r2SCAN+rVV10 gives Cu3 Ge4 Hg1 Li8 (P-43m, cubic) a least plasma energy over polarisations of 5.77 eV, a ratio of the second-greatest to the greatest of the three principal plasma energies of 1, a share of sunlight that a flat surface absorbs of 37 %, a transmittance of daylight through a film 10 nm thick of 76 %, a plasmonic quality −ε1/ε2 at 633 nm of 0.88 and a reflectance at 633 nm of 46 %. G0W0 with spin-orbit coupling gives As1 In2 P1 Sr1 (P2_1/m, monoclinic) a computed band gap of 0.92 eV. r2SCAN gives Cu10 Mn3 S8 (Cc, monoclinic) a volume of 16.5 Å³/atom. r2SCAN+rVV10 gives the (310) surface of GaAs5 (Pbam) a surface energy of 0.35 J/m2. r2SCAN+rVV10 gives the (110) surface of ZnGeN2 (I-42d) a surface energy of 2.17 J/m2. vdW-DF3-opt2 predicts that Ga1 Sb1 Si1 Te1 (P-6m2, hexagonal) has a volume of 29.5 Å³/atom. Boltzmann equation in PET-MAD, on a structure that the potential relaxed and DFT didn't predicts that Tl2Ba2Bi2Mg11F34 (P-1) (temperature: 300) has a share of the lattice thermal conductivity that is tunnelling between modes at 300 K by the Boltzmann equation in a learned potential of 60.30 %, a share of the heat-carrying phonons' scattering that is by four-phonon collisions at 300 K by the Boltzmann equation in a learned potential of 7.5 %, a free path beyond which half of the heat is carried at 300 K by the Boltzmann equation in a learned potential of 6.3 nm, a lattice thermal conductivity along a at 300 K by the Boltzmann equation in a learned potential of 1.16 W/(m K), a lattice thermal conductivity along b at 300 K by the Boltzmann equation in a learned potential of 1.14 W/(m K) and a lattice thermal conductivity along c at 300 K by the Boltzmann equation in a learned potential of 1.07 W/(m K). r2SCAN predicts that In5 Li1 P4 Te2 (R3m, rhombohedral) has a magnetic moment of 0.00 μB/atom. revTPSS predicts that As2 Ca1 Rh2 (I4/mmm, tetragonal) has a volume of 17.6 Å³/atom. r2SCAN+D4 predicts that F4 N3 Y5 (I4/mmm, tetragonal) has a density of 5.86 g/cm³, an energy above competing phases of 146 meV/atom and a states at Fermi level of 0.20 per eV per atom. r2SCAN, for one domain at 0 K predicts that Ga1 H1 O2 (R3m, rhombohedral) has a size of the longitudinal piezoelectric coefficient d along c of 16.3 pC/N. HSE06 predicts that Ba2 O6 Pb1 Ti1 (Amm2, orthorhombic) has a computed least direct gap of 2.43 eV. r2SCAN predicts that Sc4 Se3 Si1 (I4/mmm, tetragonal) has a volume of 20.4 Å³/atom. r2SCAN gives Bi1 Cs2 Sb1 (P2_12_12_1, orthorhombic) a shear modulus of 4 GPa and a Young's modulus of 10 GPa. r2SCAN+rVV10 predicts that Ag1 O3 Ta1 (R-3c, rhombohedral) has a computed band gap of 2.27 eV. r2SCAN+rVV10 gives Ba2 Ga2 Ge1 N8 P2 (Pmn2_1, orthorhombic) a formation energy of -0.85 eV/atom. r2SCAN predicts that the (201) facet of Au2 Na4 O1 (P4/nmm, tetragonal) has a surface energy of 0.40 J/m2. HSE06 gives As1 N3 Zn2 (Imm2, orthorhombic) (temperature: 300) a lattice thermal conductivity in its best direction at 300 K by the Boltzmann equation in HSE06 of 48.70 W/(m K), a mean lattice thermal conductivity with one isotope of each element at 300 K by the Boltzmann equation in HSE06 of 44.76 W/(m K), a share of the heat-carrying phonons' scattering that is by four-phonon collisions at 300 K by the Boltzmann equation in HSE06 of 4.1 %, a free path beyond which half of the heat is carried at 300 K by the Boltzmann equation in HSE06 of 224.8 nm, a lattice thermal conductivity along a at 300 K by the Boltzmann equation in HSE06 of 48.70 W/(m K) and a lattice thermal conductivity along b at 300 K by the Boltzmann equation in HSE06 of 40.17 W/(m K). r2SCAN predicts that Hf1 Ru2 Ti1 (Fm-3m, cubic) has a density of 11.35 g/cm³, an energy above competing phases of 35 meV/atom, a cohesive energy of 6.73 eV/atom and a states at Fermi level of 0.16 per eV per atom. r2SCAN+U predicts that Cu1 Li1 O2 (P2_1/c, monoclinic) has a share of the heat-carrying phonons' scattering that is by four-phonon collisions at 300 K by the Boltzmann equation in r2SCAN+U of 17.8 %. Boltzmann equation in the hybrid HSE06 predicts that As3 Br1 Pr2 Sr2 (R-3m, rhombohedral) (temperature: 300) has a mean lattice thermal conductivity at 300 K by the Boltzmann equation in HSE06 of 2.44 W/(m K), a lattice thermal conductivity in its worst direction at 300 K by the Boltzmann equation in HSE06 of 1.16 W/(m K), a ratio of the best direction's lattice thermal conductivity to the worst's at 300 K by the Boltzmann equation in HSE06 of 2.66, a mean width of the phonons, as a share of their frequency, at 300 K by the Boltzmann equation in HSE06 of 1.40 % and a share of the lattice thermal conductivity that is tunnelling between modes at 300 K by the Boltzmann equation in HSE06 of 4.52 %. r2SCAN predicts that the (310) surface of Th2C3 (I-43d) has a surface energy of 1.40 J/m2. r2SCAN+rVV10 gives AgCdGaTe3 (Cm) a magnetic moment of 0.00 μB/atom. r2SCAN predicts that monoclinic GdNbO4 has a shear modulus of 59 GPa and a Young's modulus of 156 GPa. r2SCAN predicts that Ca1 Mg1 Mn1 O8 Ti3 (R3m, rhombohedral) (remark: the magnetic order is undecided) has a magnetic moment of 0.21 μB/atom. PBEsol gives Al6 Cu3 Y2 Zn8 (R-3m, rhombohedral) a magnetic moment of 0.00 μB/atom. r2SCAN gives the (11-21) surface of RuS (P63/mmc) (remark: perhaps lowered by a distortion) a surface energy of 0.51 J/m2. PBEsol, with HSE06's band energies gives Al1 Cu1 S2 (P-42c, tetragonal) an acoustic phonons' share of the electrons' resistance, to the nearest 5% of 5 %, a momentum relaxation time of electrons of 91 fs, an electron mobility from full matrix elements, along the best axis of 600 cm²/(V s), a size of the Seebeck coefficient with 10¹⁸ electrons per cm³, by that model of 270 μV/K, an electrons' density-of-states mass on HSE06's bands of 0.26 mₑ and an electron mobility in the basal plane, where the crystal is tetragonal, trigonal or hexagonal of 600 cm²/(V s). r2SCAN gives Ti4Ag9C3 (R-3m) a density of 8.29 g/cm³, a cohesive energy of 4.59 eV/atom and a states at Fermi level of 0.311 per eV per atom. r2SCAN gives the (101) facet of TiNiSi-type MnCoGe a work function of 4.37 eV. r2SCAN+rVV10 predicts that the (0001) facet of Ca2 La1 N2 Na5 (P-3m1, trigonal) has a surface energy of 0.27 J/m2. HSEsol predicts that As4 Hg1 Si2 Zn1 (I-4, tetragonal) has a computed band gap of 1.54 eV.